Calculated properties

monoclinic zirconium dioxide (P2_1/c), Na interstitial defect; HSE06 (remark: a lower state may be missing; the host's gap may be too narrow; this method missed its lab check); ε(0/+1) − Ev 5.02 eV; Ec − ε(0/+1) 0.25 eV
the gas-phase reaction CoHI → Co + HI; transition-state theory on ωB97M(2)//ωB97M-V (remark: not checked against measurements; the saddle lies below the separated products; spin-orbit coupling is treated only roughly); log10 of the high-pressure-limit rate constant in s⁻¹ at 200 °C -9.2; log10 of the high-pressure-limit rate constant in s⁻¹ at 300 °C -5.3; log10 of the high-pressure-limit rate constant in s⁻¹ at 400 °C -2.5
vacuum-separated HfO2 (100) slab containing 6 cation layers and constructed from the monoclinic structure (space group P21/c), H2O coverage of 3 per 27 Å² on each side; r²SCAN on r²SCAN+rVV10 geometries (remark: not checked against measurements; some molecules are loosely bound and turn easily; sensitive to the arrangement of H); absolute electrostatic potential energy difference between the vacuum regions on either side of the slab 1.23 eV
a-In–Ga–Zn–O with cation ratio In:Ga:Zn = 4:2:3, Zn atom (bonded to 4 O at 1.89 to 2.04 Å), pristine, quenched model 1; HSE06 on r²SCAN geometries (remark: such values missed their lab check; a learned potential made the glass); C_Q (e²qQ/h) of ⁶⁷Zn 19.7 MHz
gas-phase ion-pair formation e⁻ + RuMeF → RuMe⁺ + F⁻ + e⁻; PBE0-D3(BJ)//ωB97X-D3(BJ) (remark: not checked against measurements; a ground state's spin is unsure); Eth (thermochemical, 0 K) 8.73 eV
4H-silicon carbide (P6_3mc), O substituting for C adjacent to O substituting for C, 4H polytype, charge 0, on the C site with 4 Si at 1.88 to 1.90 Å, atom: Si with 1 O at 1.67 Å, 2 C at 1.87 to 1.89 Å and 1 Si at 2.33 Å, 1.6 Å from the defect; PBEsol ΔSCF on r²SCAN geometries (remark: such values missed their lab check; the frozen core may make Si's shifts 10 to 20% too large); Si 2p core-level shift relative to the same site in the perfect crystal -0.35 eV; Si 2p XPS chemical shift vs. the mean of all silicon sites in the defect-free crystal -0.37 eV
the reaction COH* → CO* + H* on N-terminated ε-TaN(10-11); r²SCAN+rVV10//rev-vdW-DF2 (remark: the same calculation in rev-vdW-DF2 missed its lab check); activation barrier relative to the adsorbed reactant 0.58 eV
MgO(100) (clean surface), surface Mg atom (bonded to 5 O, and to Cl of the adsorbate; 0.1 Å above the adsorbate-free surface's top heavy atom; one of 4 alike) beside intact adsorbed SiCl4, θ = 0.71 nm⁻²; r²SCAN on r²SCAN+rVV10 geometries (remark: a bond of the surface opens); ground-state q_Bader(Mg) 1.68 e; final-state partial charge on Mg from Bader analysis, including the charge of the core hole 2.27 e
gas-phase dissociative ionization e⁻ + Si(SiMe3)Cl2 → Si(SiMe3)Cl + Cl⁺ + 2 e⁻; PBE0-D3(BJ)//ωB97X-D3(BJ) (remark: not checked against measurements); Eth (thermochemical, 0 K) 16.89 eV
alpha-quartz silica, Hf substituting for Si adjacent to an O vacancy defect, spin magnetic moments of 0 and 1 μB in charge states 0 and -1, respectively; HISS (remark: the same atoms are lower as another defect; such values missed their lab check); photoluminescence linewidth at 0 K for recombination of a valence-band hole with the defect in charge state -1 0.61 eV
amorphous Ga-Zn oxide (Ga:Zn = 2:1), O atom (bonded to 2 Ga and 2 Zn; 3.94 Å from the defect) at interstitial H (charge -1; as H on metal; nearest metals Ga at 1.6 Å, Ga at 2.1 Å, Ga at 2.9 Å, Zn at 3.1 Å and Zn at 3.2 Å); r²SCAN (remark: not checked against measurements; a learned potential made the glass; usually not the lowest form at this charge; includes a lasting rearrangement of the glass; without the cell's charged background, about 0.2 eV higher per unit of positive charge; with the core hole its sign may differ); O 1s BE shift (initial state only) vs. mean O BE of the defect-free film -0.08 eV; initial-state contribution to the O 1s binding energy shift, referenced to the same atom with no defect present 0.06 eV
β-Si3N4 (P63/m), Ir on Si's site, net spin 0 μB at charge -3 and 1 μB at charge -4; HISS + one-dimensional multiphonon theory with HSE06 coupling (remark: a lower electronic state was found; an unsure charge correction; other routes probably dominate; the repulsion is overstated; such values missed their lab check badly, and real capture can be far faster); direct non-radiative multiphonon capture cross-section for electrons at 300 K, defect initially in charge state -3 1.8e-23 cm²